Simulation summary

NbMo15 (space group Pm-3m), neutral Nb-on-Mo antisite (site 1 of 4), 32-atom cell, Nb-rich / r²SCAN / E_f: -0.45 eV
D019 Mg3Y (space group P63/mmc), neutral Mg interstitial, 24-atom cell, Mg-rich / LDA (remark: doubtful: it includes the strain energy of another functional's geometry) / E_f: 1.19 eV
tetragonal ordered Mg0.5Zn0.5Pd (space group I4/mmm, no. 139), neutral V_{Pd}, 32-atom cell, μi = μi(pure element) / MS0 (remark: doubtful: it includes the strain energy of another functional's geometry) / E_f: 1.79 eV
Ba2AuN2 (space group P-1), neutral Ba vacancy, 30-atom cell, from the pure elements / AM05 (remark: doubtful: it includes the strain energy of another functional's geometry) / E_f: 2.93 eV